Simulation summary

We ran r²SCAN on PbNd3MgSb3O14 [R-3m] (temperature: 300) and found that its c-axis lattice thermal conductivity at 300 K from the Boltzmann transport equation with r2SCAN is 2.61 W m⁻¹ K⁻¹.

We ran r²SCAN on CoBO3 [R-3c] (temperature: 300, grain: 20) and found that its c-axis lattice thermal conductivity at 300 K from the Boltzmann transport equation with r2SCAN is 64.57 W m⁻¹ K⁻¹.